Computed values

Task: estimate the ωB97X-D3(BJ) result for the silylation Pt(acac)2 + SiHCl3 → Pt(SiCl3)(acac) + acacH in the gas phase (Hacac: acetylacetone (enol), acac: acetylacetonate).
Answer: length of the reacting Pt–O bond in the first reactant 1.99 angstrom, BO_Mayer(Pt–O) of the reacting bond in reactant 1 1.21, Hirshfeld charge q_Pt in reactant 1 0.34 e, H–Si bond length (reacting bond, second reactant) 1.47 angstrom and Mayer bond order of the second reactant's reacting hydrogen–silicon bond 0.94

Q: What does r2SCAN ΔSCF on r2SCAN+rVV10 geometries give for a surface Ge atom (bonded to 3 Ge, and to Ru of the adsorbate; 0.5 Å below the adsorbate-free surface's top heavy atom; one of 2 alike) beside intact adsorbed Ru(EtCp)2 on clean Ge(100)-p(2×2) with buckled dimers (coverage 0.78 per nm²) (remark: its lab check passed, but had no case like this; partly dissociated, with a bond stretched by over 18%; a 3p hole stands in for the 3d one)?
A: The Ge 3d5/2 core ionization energy (relative to the vacuum level of the surface with no adsorbate, calibrated using one experimental peak) is 33.69 eV, the Ge 3d5/2 relative binding energy (substrate line set to zero) is -0.11 eV, the initial-state component of the Ge 3d5/2 binding energy shift with respect to the substrate line is 0.07 eV and the final-state relaxation term in BE(Ge 3d5/2) − BE(substrate Ge 3d5/2) is -0.18 eV.

Task: estimate the ωB97M-V//r2SCAN+rVV10 result for HNMe2 adsorbed on GaN(10-10), with one NH2 on each top Ga and one H on each top N (coverage 1.01 per nm², intact) (remark: not checked against measurements).
Answer: adsorption energy, negative when adsorption is favourable -0.56 eV

Task: estimate the DFT (r2SCAN) result for the (F_O + Ge_La) complex in A-type lanthanum oxide (in its lowest form at each charge) (remark: not checked against measurements).
Answer: relaxation volume in charge state +2 with the Fermi level at the valence band maximum 1.3 Å³, relaxation volume in charge state +2 with the Fermi level at the conduction band minimum 1.9 Å³, strain derivative of the defect formation energy, dE_f/dε, for biaxial tension in the (001) plane, q = +2, EF at the VBM 238 meV/%, strain derivative of the defect formation energy for uniaxial stress along [100] (tensile strain positive), charge state +2, EF at the VBM, minimum over defect orientations 17 meV/% and max. dE_f/dε over orientations (uniaxial stress ∥ [100], tensile ε > 0, q = +2, EF = E_VBM) 60 meV/%

Q: What does harmonic transition-state theory on optB88-vdW//rev-vdW-DF2 give for the surface reaction RuCl4(ads) + AlH2(ads) → AlH2Cl(ads) + RuCl3(ads) on Al/Ru-terminated RuAl(110) (remark: the same calculation in rev-vdW-DF2 missed its lab check on barriers; further bonds break past the saddle)?
A: The base-10 logarithm of the per-site forward rate constant in s⁻¹ at 200 °C and unit coverages is 4.2, the base-10 logarithm of the per-site forward rate constant in s⁻¹ at 300 °C and unit coverages is 5.7, the base-10 logarithm of the per-site forward rate constant in s⁻¹ at 400 °C and unit coverages is 6.8 and the log10 of the site-normalized backward rate constant in s⁻¹ at unit coverages, 300 °C is 1.0.

Q: What does hybrid DFT (HSE06) give for a gallium dangling bond back-bonded to three nitrogen atoms near the interface of SiO2 on polar Al0.25Ga0.75N faces (0.6 Å into the Al0.25Ga0.75N from interface 1, the metal face, (0001), of Al0.25Ga0.75N against SiO2, total charge 0, reaction: among the atoms of Ga-H + H2O, a step that breaks Ga-H, Ga-O and O-H and forms Al-O, Ga-O and H-H) (remark: one path at one site in one model; may include a change elsewhere in the stack; not checked against measurements)?
A: The energy of the reaction's starting structure, taking the isolated uncharged passivated site plus H2O in vacuum as zero is -1.37 eV and the final-state energy relative to the isolated neutral passivated site and gas-phase H2O is -0.33 eV.

Q: What does r2SCAN on HSE06 geometries give for the point defect W_Ti in rutile titanium dioxide (charge 0, spin 1, about Cs symmetry, nucleus: W with 6 O at 1.87 to 1.99 Å, part of the defect, 3.61 Å from the atom with the most spin)?
A: The N↑ − N↓ in the atom's Voronoi cell is 0.558 electrons.

Q: What does r2SCAN+rVV10 give for a short-circuited RuO2(100)/Hf0.5Zr0.5O2(001)/RuO2(100) capacitor with a polar Pca2_1 film and O-terminated electrodes (8 cation planes thick, ordered alloy, rutile RuO2 strained to fit the film, abrupt single-domain model, polarization counted from cubic fluorite, with 1/2 O added for each outermost cation at its top interface, polarized away from the top interface, planes counted from the interface that the polarization points away from) (remark: not checked against measurements; the film became distorted at an interface)?
A: The out-of-plane polar cation–anion displacement in cation layer 1 is -0.01 angstrom, the out-of-plane polar cation–anion displacement in cation layer 2 is 0.11 angstrom, the out-of-plane polar cation–anion displacement in cation layer 3 is 0.17 angstrom, the out-of-plane polar cation–anion displacement in cation layer 4 is 0.17 angstrom, the out-of-plane polar cation–anion displacement in cation layer 5 is 0.18 angstrom and the out-of-plane polar cation–anion displacement in cation layer 6 is 0.17 angstrom.

Task: estimate the DFT (r2SCAN) result for an O atom (bonded to 3 In; 3.60 Å from the defect) at two interstitial H from a split H2 (charge 0; as one H on metal and a hydroxyl; the metals nearest to either H are Zn at 1.6 Å, In at 2.7 Å, In at 2.8 Å, Zn at 2.8 Å and In at 3.1 Å) in amorphous multicomponent oxide with In, Ga and Zn cations in a mole ratio of 2:1:2 (remark: not checked against measurements; a learned potential made the glass; with the core hole its sign may differ).
Answer: initial-state chemical shift of the O 1s binding energy from its mean in the defect-free film -0.60 eV and initial-state ΔBE(O 1s) vs. the same atom without the defect -0.01 eV

Task: estimate the harmonic transition-state theory on optB88-vdW//rev-vdW-DF2 result for dissociation of adsorbed Ti(CH3)Cl3 into adsorbed TiCl3 and CH3 on the Si-terminated (111) surface of C54 TiSi2 carrying 10.3 Cl atoms per nm² (1.36 nm² cell) (remark: the same calculation in rev-vdW-DF2 missed its lab check on clean surfaces' barriers; the layer has a lower arrangement that the search missed; the surface itself rearranges; counts from the reactant's rearranged layer; may include a further rebuilding of the surface; may be too fast, as any rise to the separated fragments isn't counted).
Answer: log₁₀ of the reaction probability per gas-surface collision at 300 °C, without blocking by the layer -9.8

Task: estimate the r2SCAN ΔSCF on r2SCAN+rVV10 geometries result for an N atom (bonded to 2 C and Al) of intact adsorbed Al(NMe2)3 on Ru(0001)-(1×1)-H with H in all fcc hollows (coverage 0.99 per nm²) (remark: not checked against measurements; a bond of the surface opens).
Answer: initial-state part of the N 1s shift (relative to N bonded to 2 C and Al in gaseous Al(NMe2)3, after adding the adsorbate-free surface's work function) 0.47 eV

Task: estimate the optB86b-vdW on r2SCAN geometries result for Be migration by the vacancy mechanism in NiSi2 (space group Fm-3m) (on Si's site, paired with a vacancy of Si) (remark: not checked against measurements).
Answer: binding energy of the solute–vacancy pair (positive values mean binding) -0.17 eV

Q: What does RPBE//rev-vdW-DF2 give for CH3O adsorbed on the MeCp-precovered Ir(211) surface (1.6 MeCp/nm²) (1.82 nm² cell) (remark: the same calculation in rev-vdW-DF2 missed its lab check on clean surfaces)?
A: The E_form (ref. CH4(g), H2O(g), H2(g)) is 1.18 eV.

Task: estimate the HISS result for the point defect Hf_Mg in MgO (magnesium oxide) (net spin 0 μB at charge +2 and 1 μB at charge +1) (remark: the carrier changes its orbital on the way; from an extrapolated curve; such barriers missed their lab check, and real ones can be far lower).
Answer: height of the crossing point above the initial-state minimum in the configuration coordinate diagram, electron capture at q = +2 0.01 eV

Q: What does HSE06 on r2SCAN geometries give for an O atom (bonded to 1 In and 2 Ga; 2.59 Å from the defect) at an O vacancy holding two H (charge 0; as two H on metals; the missing O was bonded to 1 In and 2 Ga; nearest metals Ga at 1.8 Å, In at 2.2 Å, Ga at 2.4 Å, Ga at 3.4 Å and Ga at 3.8 Å) in amorphous multicomponent oxide with In, Ga and Zn cations in a mole ratio of 2:3:1 (remark: such values missed their lab check; a learned potential made the glass)?
A: The electric quadrupole coupling constant C_Q of the O-17 nucleus is 4.77 MHz.

Task: estimate the ωB97X-D3(BJ) result for the pre-reaction adduct of Ir(Me-amd)(CO) and HI on the gas-phase oxidative-addition path to IrH(Me-amd)I(CO) (singlet; Me-amd: N,N'-dimethylacetamidinate).
Answer: entropy relative to the separated reactants at 298 K and 1 bar -144.6 J/(mol K) and Hirshfeld charge of the first reactant fragment -0.23 e